DFT results

compound & symmetry & case & theory & substitution energy [eV] \\
\hline
A15 AuV3 & - & Y-on-Au substitution, substituted fraction x = 1/8 & hybrid DFT (HSE06) & 3.12 \\
Ca2Cl2NiO10Te4 & P-1, triclinic & Bi-on-Te substitution (4-fold site), substituted fraction x = 1/8 & DFT-PBEsol & -0.05 \\
Cu2CdSiS3Te & Cm & P substituting for S (site 1 of 2), 1 in 12 & DFT (r2SCAN) & 1.29 \\
AsGe2Pd6 & P31m, trigonal & Al-on-Ge substitution, substituted fraction x = 1/12 & hybrid DFT (HSE06) & -1.24 \\